Computed values

## the reaction CoCl2* + H* → CoCl* + HCl* on Si-terminated CoSi2(111) precovered with 10.8 H per nm², 1.12 nm² cell
optB88-vdW//rev-vdW-DF2 results
remark: the same calculation in rev-vdW-DF2 missed its lab check on clean surfaces' barriers; the layer rearranges into a higher form than its reference, and a lower one may exist; the barrier may be too low, as DFT didn't follow the whole path
activation barrier with respect to the separately adsorbed reactants: 1.46 eV
reverse E_a relative to isolated adsorbed products: 0.51 eV